Relaxed structures from a DFT study of atomic Ta adsorbed on Al-terminated Al3Ta(110) precovered with 2.9 I per nm²

They can include metastable forms and reference structures, such as a clean host or a free molecule. Learned potentials proposed many of the starting structures, and made any amorphous part.

A slab (Al66I4Ta19), relaxed in rev-vdW-DF2 with the first 48 atoms held:
89
Lattice="10.8783 0 0 -2.7196 12.8247 0 0 0 25" pbc="T T F"
Al 1.36 2.138 6
Al 4.079 2.138 6
Al 6.799 2.138 6
Al 9.518 2.138 6
Al -1.36 6.412 6
Al 1.36 6.412 6
Al 4.079 6.412 6
Al 6.799 6.412 6
Al -1.36 10.687 6
Al 1.36 10.687 6
Al 4.079 10.687 6
Al 6.799 10.687 6
Al 0 0 7.36
Ta 2.72 0 7.36
Al 5.439 0 7.36
Ta 8.159 0 7.36
Ta 0 4.275 7.36
Al 2.72 4.275 7.36
Ta 5.439 4.275 7.36
Al 8.159 4.275 7.36
Al 0 8.55 7.36
Ta 2.72 8.55 7.36
Al 5.439 8.55 7.36
Ta 8.159 8.55 7.36
Al 1.36 2.138 8.72
Al 4.079 2.138 8.72
Al 6.799 2.138 8.72
Al 9.518 2.138 8.72
Al -1.36 6.412 8.72
Al 1.36 6.412 8.72
Al 4.079 6.412 8.72
Al 6.799 6.412 8.72
Al -1.36 10.687 8.72
Al 1.36 10.687 8.72
Al 4.079 10.687 8.72
Al 6.799 10.687 8.72
Ta 0 0 10.079
Al 2.72 0 10.079
Ta 5.439 0 10.079
Al 8.159 0 10.079
Al 0 4.275 10.079
Ta 2.72 4.275 10.079
Al 5.439 4.275 10.079
Ta 8.159 4.275 10.079
Ta 0 8.55 10.079
Al 2.72 8.55 10.079
Ta 5.439 8.55 10.079
Al 8.159 8.55 10.079
Al 1.362 2.142 11.425
Al 4.078 2.14 11.425
Al 6.797 2.141 11.416
Al 9.519 2.14 11.419
Al 1.356 6.401 11.427
Al 4.081 6.402 11.429
Al 6.8 6.417 11.41
Al 9.516 6.417 11.409
Al -1.365 10.696 11.417
Al 1.361 10.697 11.446
Al 4.08 10.691 11.446
Al 6.802 10.69 11.416
Ta 2.719 8.531 12.712
Ta 8.158 8.571 12.749
Ta 2.723 0.006 12.75
Ta -0.004 4.29 12.796
Ta 5.44 4.287 12.79
Ta 5.436 12.809 12.782
Al 2.718 4.242 12.973
Al 8.158 4.283 13.008
Al -0.009 8.57 12.981
Al 5.448 8.561 12.976
Al -2.717 12.813 12.979
Al 2.716 12.82 13
Al 4.097 2.132 14.149
Al 6.814 2.144 14.056
Al 9.505 2.14 14.061
Al 1.344 6.365 14.142
Al 4.09 6.375 14.143
Al 6.822 6.434 14.057
Al 9.488 6.434 14.057
Al -1.343 10.711 14.145
Al 6.796 10.692 14.149
Al 1.338 2.122 14.156
Al 1.351 10.738 14.187
Al 4.07 10.716 14.18
Ta 2.702 8.526 15.368
I 2.726 2.379 16.567
I 8.157 10.997 16.556
I 0.522 8.021 16.939
I 4.878 8.103 16.96

A slab (Al66I4Ta19), relaxed in rev-vdW-DF2 with the first 48 atoms held:
89
Lattice="10.8783 0 0 -2.7196 12.8247 0 0 0 25" pbc="T T F"
Al 1.36 2.138 6
Al 4.079 2.138 6
Al 6.799 2.138 6
Al 9.518 2.138 6
Al -1.36 6.412 6
Al 1.36 6.412 6
Al 4.079 6.412 6
Al 6.799 6.412 6
Al -1.36 10.687 6
Al 1.36 10.687 6
Al 4.079 10.687 6
Al 6.799 10.687 6
Al 0 0 7.36
Ta 2.72 0 7.36
Al 5.439 0 7.36
Ta 8.159 0 7.36
Ta 0 4.275 7.36
Al 2.72 4.275 7.36
Ta 5.439 4.275 7.36
Al 8.159 4.275 7.36
Al 0 8.55 7.36
Ta 2.72 8.55 7.36
Al 5.439 8.55 7.36
Ta 8.159 8.55 7.36
Al 1.36 2.138 8.72
Al 4.079 2.138 8.72
Al 6.799 2.138 8.72
Al 9.518 2.138 8.72
Al -1.36 6.412 8.72
Al 1.36 6.412 8.72
Al 4.079 6.412 8.72
Al 6.799 6.412 8.72
Al -1.36 10.687 8.72
Al 1.36 10.687 8.72
Al 4.079 10.687 8.72
Al 6.799 10.687 8.72
Ta 0 0 10.079
Al 2.72 0 10.079
Ta 5.439 0 10.079
Al 8.159 0 10.079
Al 0 4.275 10.079
Ta 2.72 4.275 10.079
Al 5.439 4.275 10.079
Ta 8.159 4.275 10.079
Ta 0 8.55 10.079
Al 2.72 8.55 10.079
Ta 5.439 8.55 10.079
Al 8.159 8.55 10.079
Al 1.358 2.142 11.42
Al 4.083 2.142 11.418
Al 6.804 2.139 11.424
Al 9.517 2.142 11.426
Al -1.36 6.413 11.413
Al 1.36 6.405 11.429
Al 4.08 6.406 11.421
Al 6.799 6.416 11.412
Al -1.363 10.69 11.418
Al 1.358 10.693 11.443
Al 4.079 10.699 11.447
Al 6.804 10.693 11.417
Ta 8.16 0.001 12.749
Ta 2.718 8.539 12.707
Ta 0.007 4.286 12.796
Ta 5.436 4.29 12.788
Ta 8.162 8.563 12.756
Ta 0.005 12.815 12.783
Al 5.448 -0.001 12.998
Al 8.162 4.25 12.986
Al 2.721 4.276 12.993
Al -0.007 8.562 12.975
Al 5.449 8.571 12.986
Al 8.156 12.813 12.978
Al 1.371 2.138 14.066
Al 4.073 2.144 14.06
Al 6.787 2.137 14.148
Al 9.535 2.125 14.15
Al 1.357 6.393 14.133
Al 4.101 6.372 14.131
Al 6.83 6.425 14.065
Al 9.497 6.425 14.066
Al -1.352 10.693 14.149
Al 6.786 10.709 14.147
Al 1.374 10.72 14.172
Al 4.093 10.748 14.194
Ta 2.761 8.543 15.365
I 8.149 2.358 16.569
I 8.16 10.999 16.555
I 4.936 7.992 16.931
I 0.597 8.188 16.984

A slab (Al66I4Ta19), relaxed in rev-vdW-DF2 with the first 48 atoms held:
89
Lattice="10.8783 0 0 -2.7196 12.8247 0 0 0 25" pbc="T T F"
Al 1.36 2.138 6
Al 4.079 2.138 6
Al 6.799 2.138 6
Al 9.518 2.138 6
Al -1.36 6.412 6
Al 1.36 6.412 6
Al 4.079 6.412 6
Al 6.799 6.412 6
Al -1.36 10.687 6
Al 1.36 10.687 6
Al 4.079 10.687 6
Al 6.799 10.687 6
Al 0 0 7.36
Ta 2.72 0 7.36
Al 5.439 0 7.36
Ta 8.159 0 7.36
Ta 0 4.275 7.36
Al 2.72 4.275 7.36
Ta 5.439 4.275 7.36
Al 8.159 4.275 7.36
Al 0 8.55 7.36
Ta 2.72 8.55 7.36
Al 5.439 8.55 7.36
Ta 8.159 8.55 7.36
Al 1.36 2.138 8.72
Al 4.079 2.138 8.72
Al 6.799 2.138 8.72
Al 9.518 2.138 8.72
Al -1.36 6.412 8.72
Al 1.36 6.412 8.72
Al 4.079 6.412 8.72
Al 6.799 6.412 8.72
Al -1.36 10.687 8.72
Al 1.36 10.687 8.72
Al 4.079 10.687 8.72
Al 6.799 10.687 8.72
Ta 0 0 10.079
Al 2.72 0 10.079
Ta 5.439 0 10.079
Al 8.159 0 10.079
Al 0 4.275 10.079
Ta 2.72 4.275 10.079
Al 5.439 4.275 10.079
Ta 8.159 4.275 10.079
Ta 0 8.55 10.079
Al 2.72 8.55 10.079
Ta 5.439 8.55 10.079
Al 8.159 8.55 10.079
Al 1.354 2.132 11.418
Al 4.08 2.126 11.447
Al 6.8 2.132 11.442
Al 9.522 2.135 11.418
Al -1.359 6.412 11.414
Al 1.359 6.409 11.412
Al 4.079 6.419 11.421
Al 6.799 6.42 11.429
Al -1.358 10.682 11.426
Al 1.355 10.685 11.424
Al 4.076 10.683 11.418
Al 6.801 10.683 11.42
Ta 2.719 -0.001 12.749
Ta 5.441 4.285 12.707
Ta 8.153 0.011 12.783
Ta -0.003 4.262 12.757
Ta 2.723 8.535 12.789
Ta 8.152 8.539 12.796
Al 0.003 0.012 12.978
Al 5.431 0.001 12.999
Al 2.71 4.254 12.985
Al 8.166 4.263 12.975
Al 5.438 8.548 12.992
Al -0.003 8.575 12.986
Al 1.373 2.116 14.147
Al 9.511 2.132 14.148
Al -1.338 6.4 14.066
Al 1.33 6.4 14.065
Al 6.802 6.434 14.134
Al 4.058 6.453 14.13
Al -1.376 10.7 14.15
Al 1.371 10.687 14.148
Al 4.086 10.681 14.06
Al 6.789 10.687 14.066
Al 4.066 2.079 14.193
Al 6.786 2.105 14.172
Ta 5.402 4.285 15.366
I -0.004 1.819 16.554
I 0.01 10.466 16.569
I 3.225 4.821 16.934
I 7.57 4.638 16.98
